Simulation summary

ωB97M-V/SMD//B3LYP-D4 with no outer waters predicts that [Cu(C6H5O7)(H2O)3]⁻ in aqueous solution (octahedral, doublet, ligand bound by 1 alcohol OH and 2 carboxyl O, protonated at coordinated alcohol O; ligand, in any protonation state: citrate) has a Wiberg bond index (WBI) for Cu–O(carboxyl) of 0.23, a Wiberg bond order from Cu to the ligand's alcohol OH of 0.06, a lowest Cu–O(H2O) WBI of 0.06 and a largest Cu–water Wiberg bond order of 0.15.